compound & symmetry & method & remark & result \\
\hline
Mn$_{2}$TiO$_{6}$ & P4$_{2}$/mnm, no. 136 & r2SCAN+U & - & shear modulus G 123 GPa; Young modulus 314 GPa \\
Ti4CoIr & P4/mmm & r2SCAN & the magnetic order is undecided & maximum atomic magnetic moment μ$_{max}$ 1.29 μB; magnetic polarization J 0.00 T; Fermi-level spin polarization magnitude 0.00 %; E(lowest non-FM order) − E(FM) 0.0 meV per magnetic atom \\
Ti$_{3}$Mn$_{5}$Al & Ama2, no. 40 & r2SCAN & the magnetic order is undecided & maximum atomic magnetic moment μ$_{max}$ 3.08 μB; magnetic polarization J 0.34 T; Fermi-level spin polarization magnitude 2 % \\
MgSc$_{2}$S$_{4}$ (magnesium scandium sulfide) & C2/m, no. 12 & r2SCAN & - & shear modulus G 46 GPa; Young modulus 117 GPa \\
NaYAu2As2 & Pnnm & r2SCAN+rVV10 & - & shear modulus G 36 GPa; Young modulus 93 GPa \\
half-Heusler MgNiBi & - & r2SCAN & - & volume per atom 20.0 Å3/atom \\
AuRhGe$_{2}$S$_{6}$ & R-3m, no. 166 & r2SCAN+rVV10 & - & formation energy per atom -0.23 eV per atom \\
Fe$_{4}$Ni$_{2}$Pt & P4/mmm, no. 123 & r2SCAN & - & maximum atomic magnetic moment μ$_{max}$ 3.10 μB; magnetic polarization J 1.83 T; Fermi-level spin polarization magnitude 63 %; E(lowest non-FM order) − E(FM) 19 meV per magnetic atom \\
SrMn(CO3)2 & P21 & r2SCAN+U & - & volume per atom 11.8 Å3/atom \\
tetragonal PdBi$_{2}$(001) & - & r2SCAN & - & γ$_{surf}$ 0.20 J m⁻² \\
ZnCoB$_{2}$O$_{5}$ & C2/c, no. 15 & r2SCAN+U & - & magnetic moment 0.00 μB per atom \\
CoThCl$_{6}$ & P-31c, no. 163 & r2SCAN+U+rVV10 & - & maximum atomic magnetic moment μ$_{max}$ 2.68 μB; magnetic polarization J 0.00 T; E(lowest non-FM order) − E(FM) -1 meV per magnetic atom \\
K$_{4}$BN$_{2}$Cl & P2$_{1}$, no. 4 & r2SCAN & - & calculated density 2.06 g/cm3; decomposition energy ΔE$_{d}$ (compound minus competing phases) 29 meV per atom; cohesive energy per atom 3.51 eV per atom \\
CuTaF8 & Immm & r2SCAN+rVV10 & - & calculated direct gap E$_{g}$^dir 1.64 eV \\
Zr4O & Cmce & r2SCAN & - & calculated density 6.59 g/cm3; decomposition energy ΔE$_{d}$ (compound minus competing phases) 13 meV per atom; cohesive energy per atom 6.33 eV per atom; density of states at the Fermi level 0.60 per eV per atom \\
MoFe$_{3}$Al$_{6}$Si$_{2}$(110) & P4/nmm, no. 129 & PBEsol & - & work function Φ 4.50 eV \\